First-principles data

Formula & Symmetry & Method & Electronic DOS in a window of about ±0.2 eV centered on the Fermi energy [states/eV per atom] & ⟨v_F⟩ [10⁵ m/s] & Spin polarization near E_F [%] & Largest atomic spin magnetic moment [Bohr magnetons] \\
\hline
CoNi₂Pd & P4/mmm, no. 123 & TASK & 0.897 & 3.730 & -68.73 & 2.036 \\